Calculated properties

With PET-OMat-S (machine-learned potential), we obtain for ordered Sn0.25Ge0.75S [C2/m] (-2% biaxial strain in the (001) plane) a V/N of 21 A^3/atom.
Calculations on ordered Ge0.25Si0.75 [P3m1] (+1.2% biaxial strain in the (0001) plane) with DFT-PBEsol yield a V/N of 21 A^3/atom.